First-principles data

r2SCAN run on CaMg6Cu6 [C2/m, monoclinic], neutral Cu vacancy (V_{Cu}) (site 2 of 2), 26-atom cell, from the pure elements finished: formation enthalpy = 1.23 eV
r2SCAN+SOC run on Pt5Pd [P4/mmm, tetragonal], neutral B interstitial (B_{i}), 24-atom cell, Pt-rich (remark: doubtful: it includes the strain energy of another functional's geometry) finished: formation enthalpy = -0.35 eV
r2SCAN+rVV10 run on Ni2VPO7 [Cm], neutral V-on-Ni antisite, 33-atom cell, from the pure elements finished: formation enthalpy = -3.09 eV
AM05 run on Hf4TiCrC4 [C2/m, monoclinic], neutral N interstitial (N_{i}), 30-atom cell, from the pure elements (remark: doubtful: it includes the strain energy of another functional's geometry) finished: formation enthalpy = -3.80 eV
r2SCAN run on Ti3Ir2CuGaAl2 [Amm2, orthorhombic], neutral Ti antisite on the Ir site (Ti_{Ir}), 27-atom cell, from the pure elements finished: formation enthalpy = 2.78 eV
r2SCAN run on Zr2PtGe2 [P4/mbm, tetragonal], neutral Zr vacancy (V_{Zr}), 30-atom cell, from the pure elements finished: formation enthalpy = 1.85 eV
PET-OMat-S+D3(BJ) (machine-learned potential) run on Zn2TiO4 [Imma, orthorhombic], neutral Zn vacancy (V_{Zn}) (6-fold site), 28-atom cell, from the pure elements finished: formation enthalpy = 4.55 eV
HSE06 run on CsRbHOCl [Cm], neutral O interstitial, 30-atom cell, from the pure elements finished: formation enthalpy = 0.66 eV